DFT results

- Ta3CdP2S2 (P-3m1): r2SCAN crystal density 8.93 g cm⁻³, energy relative to competing phases 32 meV per atom, cohesive energy 5.67 eV per atom, density of states at the Fermi energy 0.28 per eV per atom
- CuP15 (P21/m): r2SCAN crystal density 2.38 g cm⁻³, cohesive energy 3.44 eV per atom
- Nb2N3 (Pnma, orthorhombic): LDA crystal density 7.85 g cm⁻³, energy relative to competing phases -27 meV per atom, density of states at the Fermi energy 0.25 per eV per atom
- CaSn4Te5 (C2/m, monoclinic): r2SCAN crystal density 5.87 g cm⁻³, energy relative to competing phases 21 meV per atom, cohesive energy 3.21 eV per atom
- Ru2NbO6 (C2/m, monoclinic): r2SCAN crystal density 6.57 g cm⁻³, cohesive energy 5.79 eV per atom, density of states at the Fermi energy 0.283 per eV per atom
- Hf2BO (Fd-3m): r2SCAN crystal density 12.31 g cm⁻³, cohesive energy 7.15 eV per atom, density of states at the Fermi energy 0.283 per eV per atom
- Sr8Mn2FeN8 (C2/m): r2SCAN crystal density 4.52 g cm⁻³, energy relative to competing phases -1 meV per atom, cohesive energy 4.20 eV per atom, density of states at the Fermi energy 0.21 per eV per atom
- Ta2CSeS (P321): r²SCAN+rVV10 crystal density 9.48 g cm⁻³, energy relative to competing phases 0 meV per atom, cohesive energy 7.04 eV per atom